Computed values

cubic Ag3Ge5P6 (I-43m, no. 217) by hybrid DFT (HSE06) → Nv*K* for holes (HSE06) 22.3, minimum effective mass of holes over all directions at the HSE06 level 0.67 mₑ, mh* in the heaviest direction (HSE06) 0.67 mₑ, smallest HSE06 direct gap between the top two valence bands near the band edge 0.77 eV, assured Nv*K* for holes (HSE06) 22.3, assured m*_DOS,h (HSE06) 5.34 mₑ
chalcopyrite MgSnAs2 (I-42d, no. 122) by hybrid DFT (HSE06) → Nv*K* for holes (HSE06) 0.9, minimum effective mass of holes over all directions at the HSE06 level 0.43 mₑ, mh* in the heaviest direction (HSE06) 0.60 mₑ, smallest HSE06 direct gap between the top two valence bands near the band edge 0.00 eV, assured Nv*K* for holes (HSE06) 0.9, assured m*_DOS,h (HSE06) 0.48 mₑ
Sr3Si2As4 (C2/c) by hybrid DFT (HSE06) → Nv*K* for holes (HSE06) 1.5, minimum effective mass of holes over all directions at the HSE06 level 0.28 mₑ, mh* in the heaviest direction (HSE06) 1.71 mₑ, smallest HSE06 direct gap between the top two valence bands near the band edge 0.11 eV, assured Nv*K* for holes (HSE06) 1.5, assured m*_DOS,h (HSE06) 0.69 mₑ
BeGa2S4 (I-4) by hybrid DFT (HSE06) → Nv*K* for holes (HSE06) 1.8, minimum effective mass of holes over all directions at the HSE06 level 0.82 mₑ, mh* in the heaviest direction (HSE06) 1.11 mₑ, smallest HSE06 direct gap between the top two valence bands near the band edge 0.04 eV, assured Nv*K* for holes (HSE06) 1.8, assured m*_DOS,h (HSE06) 1.34 mₑ
tetragonal Cd5TeS4 (I-4m2, no. 119) by hybrid DFT (HSE06) → Nv*K* for holes (HSE06) 1.8, minimum effective mass of holes over all directions at the HSE06 level 0.42 mₑ, smallest HSE06 direct gap between the top two valence bands near the band edge 0.35 eV, assured Nv*K* for holes (HSE06) 1.7, assured m*_DOS,h (HSE06) 0.90 mₑ
wurtsalt ZnZrN2 (P3m1, no. 156) by hybrid DFT (HSE06) → Nv*K* for holes (HSE06) 1.4, minimum effective mass of holes over all directions at the HSE06 level 0.51 mₑ, mh* in the heaviest direction (HSE06) 1.71 mₑ, smallest HSE06 direct gap between the top two valence bands near the band edge 0.03 eV, assured Nv*K* for holes (HSE06) 1.4, assured m*_DOS,h (HSE06) 0.84 mₑ
monoclinic Pb2P2Se6 (P2_1/c, no. 14) by hybrid DFT (HSE06) → Nv*K* for holes (HSE06) 4.8, minimum effective mass of holes over all directions at the HSE06 level 1.19 mₑ, mh* in the heaviest direction (HSE06) 2.67 mₑ, smallest HSE06 direct gap between the top two valence bands near the band edge 0.03 eV, assured Nv*K* for holes (HSE06) 2.9, assured m*_DOS,h (HSE06) 3.53 mₑ
ilmenite-type ZnSnO3 by hybrid DFT (HSE06) → Nv*K* for holes (HSE06) 6.7, minimum effective mass of holes over all directions at the HSE06 level 2.43 mₑ, mh* in the heaviest direction (HSE06) 5.34 mₑ, smallest HSE06 direct gap between the top two valence bands near the band edge 0.00 eV, assured Nv*K* for holes (HSE06) 6.7, assured m*_DOS,h (HSE06) 11.11 mₑ
tetragonal BeO (P4_2/mnm, no. 136) by hybrid DFT (HSE06) → Nv*K* for holes (HSE06) 3.4, minimum effective mass of holes over all directions at the HSE06 level 1.23 mₑ, mh* in the heaviest direction (HSE06) 2.90 mₑ, smallest HSE06 direct gap between the top two valence bands near the band edge 0.02 eV, assured Nv*K* for holes (HSE06) 3.4, assured m*_DOS,h (HSE06) 3.43 mₑ
3C-SiC by hybrid DFT (HSE06) → Nv*K* for holes (HSE06) 8.5, minimum effective mass of holes over all directions at the HSE06 level 0.68 mₑ, mh* in the heaviest direction (HSE06) 0.68 mₑ, smallest HSE06 direct gap between the top two valence bands near the band edge 0.00 eV, assured Nv*K* for holes (HSE06) 8.5, assured m*_DOS,h (HSE06) 2.83 mₑ
cubic In7AlSb8 (F-43m, no. 216) by hybrid DFT (HSE06) → Nv*K* for holes (HSE06) 1.8, minimum effective mass of holes over all directions at the HSE06 level 0.35 mₑ, mh* in the heaviest direction (HSE06) 0.35 mₑ, smallest HSE06 direct gap between the top two valence bands near the band edge 0.00 eV, assured Nv*K* for holes (HSE06) 1.8, assured m*_DOS,h (HSE06) 0.52 mₑ
monoclinic Ag2InGaTe2Se2 (C2, no. 5) by hybrid DFT (HSE06) → Nv*K* for holes (HSE06) 0.9, minimum effective mass of holes over all directions at the HSE06 level 0.52 mₑ, mh* in the heaviest direction (HSE06) 0.75 mₑ, smallest HSE06 direct gap between the top two valence bands near the band edge 0.05 eV, assured Nv*K* for holes (HSE06) 0.9, assured m*_DOS,h (HSE06) 0.55 mₑ
orthorhombic ScAsTe (Pnma, no. 62) by hybrid DFT (HSE06) → Nv*K* for holes (HSE06) 4.4, minimum effective mass of holes over all directions at the HSE06 level 0.21 mₑ, mh* in the heaviest direction (HSE06) 1.62 mₑ, smallest HSE06 direct gap between the top two valence bands near the band edge 0.00 eV, assured Nv*K* for holes (HSE06) 4.4, assured m*_DOS,h (HSE06) 0.97 mₑ
rhombohedral TlPrTe2 (R-3m, no. 166) by hybrid DFT (HSE06) (remark: without spin-orbit coupling) → Nv*K* for holes (HSE06) 0.9, minimum effective mass of holes over all directions at the HSE06 level 0.18 mₑ, mh* in the heaviest direction (HSE06) 0.23 mₑ, smallest HSE06 direct gap between the top two valence bands near the band edge 1.00 eV, assured Nv*K* for holes (HSE06) 0.9, assured m*_DOS,h (HSE06) 0.20 mₑ
orthorhombic CuSe3Br (Pmna, no. 53) by hybrid DFT (HSE06) → Nv*K* for holes (HSE06) 1.0, minimum effective mass of holes over all directions at the HSE06 level 0.77 mₑ, mh* in the heaviest direction (HSE06) 1.68 mₑ, smallest HSE06 direct gap between the top two valence bands near the band edge 0.09 eV, assured Nv*K* for holes (HSE06) 1.0, assured m*_DOS,h (HSE06) 1.15 mₑ
monoclinic Cu2ZnSiTe2Se2 (C2, no. 5) by hybrid DFT (HSE06) → Nv*K* for holes (HSE06) 1.0, minimum effective mass of holes over all directions at the HSE06 level 0.38 mₑ, mh* in the heaviest direction (HSE06) 0.85 mₑ, smallest HSE06 direct gap between the top two valence bands near the band edge 0.07 eV, assured Nv*K* for holes (HSE06) 1.0, assured m*_DOS,h (HSE06) 0.51 mₑ
CuAu-I ordered InGaAs2 by hybrid DFT (HSE06) → Nv*K* for holes (HSE06) 0.7, minimum effective mass of holes over all directions at the HSE06 level 0.36 mₑ, mh* in the heaviest direction (HSE06) 0.50 mₑ, smallest HSE06 direct gap between the top two valence bands near the band edge 0.08 eV, assured Nv*K* for holes (HSE06) 0.7, assured m*_DOS,h (HSE06) 0.31 mₑ
orthorhombic ZnAlAsS (Pmn2_1, no. 31) by hybrid DFT (HSE06) → Nv*K* for holes (HSE06) 5.1, minimum effective mass of holes over all directions at the HSE06 level 0.16 mₑ, mh* in the heaviest direction (HSE06) 37.75 mₑ, smallest HSE06 direct gap between the top two valence bands near the band edge 0.41 eV, assured Nv*K* for holes (HSE06) 4.2, assured m*_DOS,h (HSE06) 1.06 mₑ
In5As3Se3 (Pmm2) by hybrid DFT (HSE06) → Nv*K* for holes (HSE06) 1.8, minimum effective mass of holes over all directions at the HSE06 level 0.43 mₑ, smallest HSE06 direct gap between the top two valence bands near the band edge 0.11 eV, assured Nv*K* for holes (HSE06) 1.8, assured m*_DOS,h (HSE06) 1.67 mₑ
tetragonal Cd3BeSe4 (I-42m, no. 121) by hybrid DFT (HSE06) → Nv*K* for holes (HSE06) 0.8, minimum effective mass of holes over all directions at the HSE06 level 0.70 mₑ, mh* in the heaviest direction (HSE06) 0.81 mₑ, smallest HSE06 direct gap between the top two valence bands near the band edge 0.06 eV, assured Nv*K* for holes (HSE06) 0.8, assured m*_DOS,h (HSE06) 0.64 mₑ
orthorhombic InGaN2 (Pmc2_1, no. 26) by hybrid DFT (HSE06) → Nv*K* for holes (HSE06) 1.5, minimum effective mass of holes over all directions at the HSE06 level 0.42 mₑ, mh* in the heaviest direction (HSE06) 2.12 mₑ, smallest HSE06 direct gap between the top two valence bands near the band edge 0.05 eV, assured Nv*K* for holes (HSE06) 1.5, assured m*_DOS,h (HSE06) 1.17 mₑ
monoclinic Ag2HgSnTeS3 (Cm, no. 8) by hybrid DFT (HSE06) → Nv*K* for holes (HSE06) 3.7, minimum effective mass of holes over all directions at the HSE06 level 0.28 mₑ, mh* in the heaviest direction (HSE06) 14.62 mₑ, smallest HSE06 direct gap between the top two valence bands near the band edge 0.29 eV, assured Nv*K* for holes (HSE06) 2.8, assured m*_DOS,h (HSE06) 1.20 mₑ
cubic PtSnS (P2_13, no. 198) by hybrid DFT (HSE06) → Nv*K* for holes (HSE06) 6.6, minimum effective mass of holes over all directions at the HSE06 level 0.36 mₑ, mh* in the heaviest direction (HSE06) 0.36 mₑ, smallest HSE06 direct gap between the top two valence bands near the band edge 0.31 eV, assured Nv*K* for holes (HSE06) 6.6, assured m*_DOS,h (HSE06) 1.26 mₑ
tetragonal BaZnAsF (P4/nmm, no. 129) by hybrid DFT (HSE06) → Nv*K* for holes (HSE06) 3.2, minimum effective mass of holes over all directions at the HSE06 level 0.36 mₑ, smallest HSE06 direct gap between the top two valence bands near the band edge 0.20 eV, assured Nv*K* for holes (HSE06) 3.2, assured m*_DOS,h (HSE06) 1.19 mₑ